We ran r2SCAN with semicore states on an O atom (bonded to 2 In and 2 Zn at 2.00 to 2.24 Å) in amorphous InGaZnO4 cooled from the melt at 3 K/ps (defect-free quenched configuration #4) (remark: such values missed their lab check; a learned potential made the glass) and found that its ¹⁷O C_Q is -1.95 MHz.